Computed values

formula  system  theory  remark  result
amorphous HfO2 with 6.7 OH per nm²  reaction [C4H9O3P]H* + Hf(OtBu)4 → [C4H9O3P]Hf(OtBu)3* + tBuOH (Hf(OtBu)4 = tetrakis(tert-butoxo)hafnium) at a full inhibitor layer of butylphosphonic acid (bound by BuPO3H2 + OH* → PC4H10O3* + H2O; 3.3 per nm²), less one molecule per cell,, 1.19 nm² cell  HSE06-D3(BJ)//r2SCAN+rVV10  not checked against measurements; one patch of a glass that a learned potential made; other bonds change too  ΔEr for forming the adsorbed products from the non-interacting reactants -1.16 eV; E(separated products) − E(separated reactants) -0.41 eV
unpassivated Ir(111) surface  reaction C5H5* → C5H4* + H* (ligand's decomposition on a metal; following CpH → C5H5* + H), cell cross-section 1.02 nm² parallel to the surface  RPBE//r2SCAN+rVV10  not checked against measurements  reaction energy (ΔE_rxn) 0.86 eV; ΔE_rxn, product at the best site found 0.88 eV
loss of one Cl atom from adsorbed SiCl₃ to the surface, forming SiCl₂* and Cl*, on Si-terminated WSi₂(112) in the tetragonal phase  -  r2SCAN+rVV10//rev-vdW-DF2  not checked against measurements  energy of reaction with all species adsorbed separately -0.46 eV
reaction Ti(CH3CH(CH3)O)(CH3C(CH3)O)* → Ti(CH3CH(CH3)O)* + CH3C(CH3)O* on Si/Ti-terminated C54-TiSi2(131) (axes a < b < c)  -  RPBE//rev-vdW-DF2  this method puts whole depositions too far uphill  energy of reaction with all species adsorbed separately 1.08 eV
a-Si₃N₄ with an areal density of 4.3 per nm² for NH₂ and 4.3 per nm² for NH  reaction N-H* + Hf(NMe2)4 → N-Hf(NMe2)3* + HNMe2 (Hf(NMe2)4 = tetrakis(dimethylamido)hafnium) at a full inhibitor layer of butanoic acid (bound by nPrCOOH + NH2* → C4H7O2* + NH3; 4.3 per nm²), less one molecule per cell,, cell footprint 1.16 nm²  r2SCAN+rVV10  not checked against measurements; its edge-sharing tetrahedra may be unusually reactive; one patch of a glass that a learned potential made; the separated products may be too high; the slab has a lower form  E(separated products) − E(separated reactants) 1.02 eV
the reaction CHNH* → HCN* + H* on Cu(111)  -  rev-vdW-DF2  not checked against measurements  energy of reaction with all species adsorbed separately 0.31 eV
MoOCl₄* → MoOCl₃* + Cl* on the Mo/N-terminated β-Mo₂N(001) surface  -  optB88-vdW//rev-vdW-DF2  this method puts whole depositions too far uphill  energy of reaction with all species adsorbed separately -0.96 eV
the reaction Rh(CH3)(PF3)2* + H* → Rh(PF3)2* + CH4* on Rh(211)  -  RPBE//rev-vdW-DF2  this method puts whole depositions too far uphill  energy of reaction with all species adsorbed separately -0.96 eV
reaction Al(dmap)I* → Al(dmap)* + I* on Al-terminated θ-CuAl2(001)  dmap: 1-dimethylamino-2-propoxide  RPBE//rev-vdW-DF2  this method puts whole depositions too far uphill  energy of reaction with all species adsorbed separately 0.29 eV
Si(100)-(2×1):H with one H on each dimer atom  etch step (*Si)2(*SiH)SiH + H(g) → (*Si)2SiH2 + *SiH• (H• breaking the Si-Si dimer bond), simulation cell with a 1.18 nm² cross-section parallel to the surface  ωB97M-V//r2SCAN+rVV10  not checked against measurements  reaction energy ΔEr from the isolated reactants to the product -1.25 eV
BCl(a) → B(a) + Cl(a) dissociation step on the Mo(321) facet  -  rev-vdW-DF2  not checked against measurements  energy of reaction with all species adsorbed separately -0.77 eV
clean Ge(001)-(2×1) surface  reaction Ga(CH3)3(g) → Ga(CH3)2* + CH3* (dissociative adsorption; the two halves go to the two atoms of one dimer) at whichever two nearby dimer atoms give the lowest path (bare Ge and bare Ge), cell cross-section 2.56 nm² parallel to the surface  rev-vdW-DF2//r2SCAN+rVV10  not checked against measurements  overall reaction energy, from the separated reactants to the product -1.71 eV